Calculated properties

InAl3P3Sb (R3m), neutral Al vacancy (next to 1 P and 3 Sb), 32-atom cell
functional: AM05
maximum spin magnetic moment on a single atom: 0.210 Bohr magnetons

(010) monoclinic Co2O7P2 surface (P2_1/c), 14.5 Å film
functional: r2SCAN+rVV10
remark: not the ground state
maximum spin magnetic moment on a single atom: 2.671 Bohr magnetons

MnSn4Te5 (I4), (110) surface, 6.9 Å film
functional: EV93
remark: not the ground state
maximum spin magnetic moment on a single atom: 4.271 Bohr magnetons

KH8N3 (C2221), neutral H vacancy (site 1 of 4), 48-atom cell
functional: DFT (r2SCAN)
remark: doubtful
maximum spin magnetic moment on a single atom: 0.299 Bohr magnetons

hexagonal CsI3Ni (P6_3/mmc)
functional: DFT (r2SCAN)
remark: not the ground state
maximum spin magnetic moment on a single atom: 1.436 Bohr magnetons

(11-20) trigonal F6FeLiRa surface (P312), 5.3 Å film
functional: r2SCAN+rVV10
maximum spin magnetic moment on a single atom: 4.089 Bohr magnetons

(111) cubic Cl6ReTl2 surface (Fm-3m), 5.6 Å film
functional: HISS
remark: not the ground state
maximum spin magnetic moment on a single atom: 2.184 Bohr magnetons

monoclinic Cs4O4Rh (C2/m)
functional: mBEEF
maximum spin magnetic moment on a single atom: 1.626 Bohr magnetons

monoclinic Hf2MoO6 (C2/m)
functional: DFT-LDA
maximum spin magnetic moment on a single atom: 0.999 Bohr magnetons

tetragonal AlFe2Mn (I4/mmm)
functional: DFT (r2SCAN)
maximum spin magnetic moment on a single atom: 2.605 Bohr magnetons

(001) tetragonal Cl4Pa surface (I4_1/amd), 11.2 Å film
functional: DFT (PBEsol)
maximum spin magnetic moment on a single atom: 0.976 Bohr magnetons

monoclinic CeKS4Si (P2_1/m)
functional: DFT (PBEsol)
maximum spin magnetic moment on a single atom: 0.956 Bohr magnetons

(010) monoclinic CaF6Mn surface (C2/m), 11.4 Å film
functional: r2SCAN+rVV10
remark: doubtful: the result may have an error that comes from the set-up or the analysis
maximum spin magnetic moment on a single atom: 2.545 Bohr magnetons

tetragonal BrI3Np4O4 (I4mm)
functional: rev-vdW-DF2
maximum spin magnetic moment on a single atom: 3.903 Bohr magnetons

Na2MnSnBr6 (R3)
functional: r2SCAN+rVV10
maximum spin magnetic moment on a single atom: 4.588 Bohr magnetons

RuO2 (P42/mnm), Mn substituting for Ru, 1 in 8
functional: hybrid DFT (HSE06)
maximum spin magnetic moment on a single atom: 2.798 Bohr magnetons

chalcopyrite CdSnP2 (I-42d), Ta substituting for Sn, 1 in 8
functional: DFT (PBEsol)
maximum spin magnetic moment on a single atom: 0.400 Bohr magnetons

monoclinic CaCr2Se4 (P2/m), Ti dopant on a Cr site (TiCr) (site 2 of 2), 1 in 8
functional: DFT (r2SCAN)
maximum spin magnetic moment on a single atom: 3.089 Bohr magnetons

NpO2 (Fm-3m), (111) surface, 12.3 Å film
functional: DFT (PBEsol)
maximum spin magnetic moment on a single atom: 2.656 Bohr magnetons

rhombohedral AlCr3Mn2Se8 (R-3m)
functional: AM05+U
maximum spin magnetic moment on a single atom: 4.477 Bohr magnetons

PdBi2MnO6 (R3), Fe substituting for Mn, 1 in 4
functional: DFT (r2SCAN)
remark: not the ground state
maximum spin magnetic moment on a single atom: 3.865 Bohr magnetons

PuOCl (P4/nmm)
functional: DFT (r2SCAN)
maximum spin magnetic moment on a single atom: 4.401 Bohr magnetons

triclinic CuWO4 (P-1), (100) surface, 4.6 Å film
functional: DFT (r2SCAN)
remark: not the ground state; doubtful: differences from other cells or methods may come from unequal k-meshes, smearings or other settings
maximum spin magnetic moment on a single atom: 0.278 Bohr magnetons

hexagonal Cl3CsV
functional: DFT (PBEsol)
remark: not the ground state
maximum spin magnetic moment on a single atom: 2.009 Bohr magnetons
measured: ordered moment 1.9 μB (CsNiCl3 type, single crystal, for V, extrapolated to 0 K)